Simulation summary

We ran DFT (r2SCAN) on sodium replacing indium (Na_In) (6-fold site) in trigonal Pt₂In₃ [P3̄m1, no. 164] (1 out of 18) and found that its N(E) within ~0.4 eV of E_F is 0.227 states/eV per atom.
We ran DFT (PBEsol) on tin replacing copper (Sn_Cu) (site 2 of 2) in famatinite Cu₃SbS₄ (1 out of 12) and found that its N(E) within ~0.4 eV of E_F is 0.396 states/eV per atom.